Simulation summary

crystal	space group	system	method	result
sodium silver telluride Na₅AgTe₃	P6̄2m, no. 189	-	PET-OMAD-S (machine-learned potential)	formation energy -0.63 eV/atom
InLiS	Pma2	-	rVV10	ρ 3.854 g cm⁻³; mean nearest-neighbour distance 2.626 angstrom; a-axis length 7.530 angstrom; b lattice parameter 3.516 angstrom; unit-cell parameter c 10.01 angstrom; average Li-site bond length (2 nearest neighbors) 2.555 angstrom
Nb-Mo compound NbMo₃	Cmmm, no. 65	ε = +2% along [010], all other strain components zero	PBEsol	average DOS within approximately ±0.2 eV of the Fermi level 0.513 states/eV per atom; Fermi velocity averaged over the Fermi surface 7.086 10⁵ m/s; strain energy 7.203 meV per atom; uniaxial stress σ (positive in tension) 7.376 GPa
cadmium lead sulfide Cd₅PbS₆	Cm, no. 8	-	PBE	electron effective mass m* 0.30 m_e
barium strontium tantalum oxide BaSrTa₂O₆	P4/mmm, no. 123	+0.8% [100] uniaxial strain	PET-MAD-S 1.6 (machine-learned potential)	strain energy 0.889 meV per atom; uniaxial stress σ (positive in tension) 2.683 GPa
Tm9V4P	P63/mmc	-	PBE	formation energy -0.06 eV/atom
Ga2Al4NP5	P3m1	-	PBEsol	formation energy -0.45 eV/atom
Pb₇S₅Te₂	C2/m, no. 12	-	PET-OMat-S (machine-learned potential)	cell volume per atom 29.4 Å³ per atom